At the r2SCAN+rVV10 level, an unsupported 4-cation-layer (111) slab cleaved from ferroelectric o-Hf₀.₅Zr₀.₅O₂ (Pca21) (polar axis c, Hf and Zr in alternate planes, bare) (remark: this method missed its lab check) shows a change from the bulk in the spacing between cation layers 1 and 2 (counted from the polarization's positive face) of 0.2 %, a change from the bulk in the spacing between cation layers 2 and 3 (counted from the polarization's positive face) of 0.4 % and a change from the bulk in the spacing between cation layers 3 and 4 (counted from the polarization's positive face) of 0.1 %.